DFT results

NaBiHf2O6 [Imm2] by HSE06 → lowest zone-centre optic mode frequency (negative when imaginary) 32.98 cm-1
TiV6Ga [Amm2] by PBEsol → lowest zone-centre optic mode frequency (negative when imaginary) 58.88 cm-1, electron-phonon mass enhancement parameter λ 1.008, conduction-electron mean free path at 300 K 1.556 nm
Ti5Si [R32] by r2SCAN → unit-cell edge length a 5.033 Å, unit-cell parameter c 13.27 Å, theoretical density 4.578 g/cm3, avg. NN distance r_NN 2.729 Å
MoWSe6 [P4/n] by DD-r2SCANH → calculated minimum direct band gap 1.346 eV
NaAgSe [Cmme] by TM (remark: doubtful: it relaxed to a cell whose proportions differ from the given one's by over 8%) → ΔE_f -0.47 eV/atom
NbPtCu [P-6m2] by HSE06 → lowest zone-centre optic mode frequency (negative when imaginary) 61.82 cm-1
Mg2Zn3SSe4 [R3m] by PBEsol → lowest zone-centre optic mode frequency (negative when imaginary) 34.01 cm-1, relative permittivity ε_r (electronic contribution, averaged over directions) 6.044, static refractive index n(0) averaged over directions 2.458, n_e − n_o -0.052
AuRh3 [P-6m2] by PBEsol → ⟨ρλ⟩ (orientational average) 5.290 10⁻¹⁶ Ω m², basal-plane ρλ 5.002 10⁻¹⁶ Ω m², ρ × λ parallel to the c axis 5.980 10⁻¹⁶ Ω m², Poisson's ratio (Voigt–Reuss–Hill average) 0.363, aggregate compressional wave velocity V_P 4.892 km/s, transverse acoustic velocity v_T in polycrystalline form 2.266 km/s
B2Sc3N5 [R3m] by r2SCAN (remark: without LO-TO splitting) → highest optical phonon frequency at Γ 1148 cm-1
CuAgAl2O4 [I-4] by vdW-DF2 → electronic density of states near the Fermi level (within about 0.4 eV) 0.559 states/eV per atom
MgPd3Au2 [P-3m1], on the lattice of MgPd3Cu2 by PBEsol → lowest zone-centre optic mode frequency (negative when imaginary) 104.4 cm-1
AgScSe2 [R-3m] by SCAN → calculated E_gap 1.24 eV
TiPdB [P-3m1] by PBEsol → C33 369.1 GPa, C44 72.91 GPa, Drude plasma energy ħω_p averaged over directions 5.054 eV, ħω_p,ab 6.051 eV, ħω_p,c 1.843 eV, ⟨ρλ⟩ (orientational average) 11.20 10⁻¹⁶ Ω m²
K2Au2Se3S [Amm2] by PET-OMat-S (machine-learned potential) → G_VRH 8.55 GPa, Young's modulus (Voigt–Reuss–Hill average) 22.60 GPa, Poisson's ratio (Voigt–Reuss–Hill average) 0.322, aggregate compressional wave velocity V_P 2.451 km/s, transverse acoustic velocity v_T in polycrystalline form 1.256 km/s, elastic Debye temperature θ_D 137.3 K
CN [Pnnm] by PBEsol → calculated E_gap 3.77 eV
GaB2As3 [P3m1] by MACE-MPA-0 (machine-learned potential) (remark: without LO-TO splitting) → highest optical phonon frequency at Γ 459 cm-1
Zr4Ru [I4/m] by optPBE-vdW → V/N 20.8 A^3/atom
Sr3Bi2O8 [R-3m] by HISS+SOC → electron effective mass 0.40 mₑ
CdHgZn2Se4 [R3m] by LDA → ΔE_f -0.48 eV/atom
CaAgCuSi2 [I-4m2], at 3 gigapascals by PBEsol (remark: without LO-TO splitting) → highest optical phonon frequency at Γ 462 cm-1
Na2YBiTeSe3 [Pm] by LDA (remark: doubtful) → reciprocal of the direction-averaged inverse hole effective mass 0.852 mₑ
Bi2Pt [Fm-3m] by PBEsol (remark: doubtful) → average Fermi velocity 8.021 10⁵ m/s
ScPd5Sb [P4/mmm] by r2SCAN → electronic density of states near the Fermi level (within about 0.2 eV) 0.212 states/eV per atom
CaLaNi2Si4 [Amm2], under biaxial strain of +3% in the (100) plane, other dimensions fixed by HSE06 → electronic density of states near the Fermi level (within about 0.2 eV) 0.320 states/eV per atom, total energy per atom referenced to zero strain 22.39 meV/atom, average in-plane stress (tensile positive) 6.303 GPa
Na2SrSbH [P4/mmm], on the lattice of Na2CaSbH by r2SCAN → avg. NN distance r_NN 2.552 Å, average distance from the Sr site to its 2 nearest neighbors 2.510 Å
Na2Li2CaP2 [R-3m] by r2SCAN → electron effective mass 0.46 mₑ
MgY2ScP [P4/mmm] by HSE06 → calculated E_gap 0.00 eV
LuRu2RhB2 [Cmmm] by PBEsol → calculated E_gap 0.00 eV
InAl3P3As [P3m1] by mTASK → calculated minimum direct band gap 3.089 eV
ScAl3N4 [Amm2], -2.4% uniaxial strain along [010] by PBEsol → total energy per atom referenced to zero strain 4.674 meV/atom, uniaxial stress (+ tensile, − compressive) -5.544 GPa
RhCo2Al3 [P4/mmm] by HSE06 (remark: doubtful) → V/N 12.0 A^3/atom
CaSr3S4 [P4/mmm] by PBEsol → ε(0) 12.4